First-principles data

When In7Si2 (P2_1/m) is calculated with DFT-r2SCAN, the volume is 25.6 Å³ per atom.

We ran DFT-r2SCAN on Ag3Ge2 (Imma) and found that its volume is 19.6 Å³ per atom.

When AlNi4S4 (P-43m) is calculated with DFT-r2SCAN, the volume is 15.7 Å³ per atom.

When Mg2Zn2SiN4 (Cmcm) is calculated with DFT-r2SCAN, the volume is 10.9 Å³ per atom.